At the DFT (LDA) level, Si2GeC in P-4m2 (remark: doubtful: the cell and its end members may not have kept one structure) shows a ΔH_mix relative to SiGe (F-43m) and SiC (F-43m) of 419.1 meV per atom.